With PBEsol on HSE06 bands, we obtain for positive charge carriers (holes) in rhombohedral tungsten disulfide (remark: The mobility isn't shown to be converged with the carriers' mesh of wavevectors) a drift mobility at room temperature of 550 cm² V⁻¹ s⁻¹, a 300 K thermoelectric weighted mobility (μ_W) of 270 cm² V⁻¹ s⁻¹, a carrier diffusion coefficient at room temperature of 14 cm²/s, a transport relaxation time τ at room temperature of 200 fs, a 300 K effective mass for conductivity calculations of 0.64 m_0 and a DOS effective mass including valley degeneracy at room temperature of 0.62 m_0.
With PBEsol on HSE06 bands + spin-orbit coupling, we obtain for positive charge carriers (holes) in ordered Mg0.125Cd0.875Te [F-43m] a drift mobility at room temperature of 91 cm² V⁻¹ s⁻¹, a 300 K thermoelectric weighted mobility (μ_W) of 72 cm² V⁻¹ s⁻¹, a carrier diffusion coefficient at room temperature of 2.4 cm²/s, a transport relaxation time τ at room temperature of 29 fs, an acoustic phonon contribution to resistivity (to the nearest 5%) of 5 and a 300 K effective mass for conductivity calculations of 0.57 m_0.